Calculated properties

crystal; symmetry; method; result
Ba3Pb2Be4Ti4O17; C2, no. 5; at 0 K, r²SCAN; "max. clamped EO coefficient rij 15.62 pm/V; constant-strain EO figure of merit n³r in the most favorable direction 179.6 pm/V; highest ratio of constant-strain n³r to relative permittivity along the field 4.94 pm/V"
Na4GaAlTa2O10; Cc; at 0 K, r²SCAN; "max. clamped EO coefficient rij 36.11 pm/V; highest ratio of constant-strain n³r to relative permittivity along the field 7.65 pm/V; constant-strain EO figure of merit n³r in the most favorable direction 246.5 pm/V"
NaBaTiNbO6; R3m, no. 160; at 0 K, r²SCAN+rVV10; "max. clamped EO coefficient rij 57.05 pm/V; constant-strain EO figure of merit n³r in the most favorable direction 668.6 pm/V; highest ratio of constant-strain n³r to relative permittivity along the field 11.22 pm/V"
ordered In0.25Ga0.75Se; P6_3mc, no. 186; at 0 K, r²SCAN+rVV10; "max. clamped EO coefficient rij 0.76 pm/V; highest clamped EO figure of merit n³r 11.3 pm/V; clamped (n³r/ε)_max with ε along the field 1.75 pm/V"
Ba3Ti3O6(BO3)2; P31m, no. 157; at 0 K, r²SCAN; "max. clamped EO coefficient rij 27.04 pm/V; constant-strain EO figure of merit n³r in the most favorable direction 258.3 pm/V; highest ratio of constant-strain n³r to relative permittivity along the field 11.48 pm/V"
Cs2RbTa3O6(BO3)2; Amm2, no. 38; at 0 K, r²SCAN; "max. clamped EO coefficient rij 51.36 pm/V; constant-strain EO figure of merit n³r in the most favorable direction 439.1 pm/V; highest ratio of constant-strain n³r to relative permittivity along the field 9.77 pm/V"
K2LiSi4As5Te2; Cmc2_1, no. 36; at 0 K, LDA; "max. clamped EO coefficient rij 7.40 pm/V; highest clamped EO figure of merit n³r 225.0 pm/V; highest ratio of constant-strain n³r to relative permittivity along the field 19.13 pm/V"
AsBrF2; Pca2_1, no. 29; at 0 K, r²SCAN+D4; "max. clamped EO coefficient rij 10.99 pm/V; highest clamped EO figure of merit n³r 64.2 pm/V; clamped (n³r/ε)_max with ε along the field 12.38 pm/V"